{"compound": "the reaction Ru(C6H6)(chd)* → Ru(cyclo[CH2CHCHCHCHCH])(C6H6)* + H* on Al/Ru-terminated RuAl(110)", "system": "chd: 1,3-cyclohexadiene", "method": "harmonic transition-state theory on optB88-vdW//rev-vdW-DF2", "remark": "the same calculation in rev-vdW-DF2 missed its lab check on barriers; an adsorbate's ring lies on the surface, and has nearly left its metal; the barrier may be too low, as DFT didn't follow the whole path", "log10 of the site-normalized backward rate constant in s⁻¹ at unit coverages, 300 °C": -6.2}
{"compound": "reaction SiH2I2* → SiH2I* + I* on Ni-terminated δ-Ni2Si(100) (axes b < a < c) precovered with 5.7 Cl per nm²", "system": "supercell area of 1.05 nm²", "method": "harmonic transition-state theory on r2SCAN+rVV10//rev-vdW-DF2", "remark": "the same calculation in rev-vdW-DF2 missed its lab check on clean surfaces' barriers", "log10 of the site-normalized backward rate constant in s⁻¹ at unit coverages, 300 °C": -1.8, "log10 of the reactive sticking coefficient at 300 °C, neglecting site blocking by the layer": 0.0}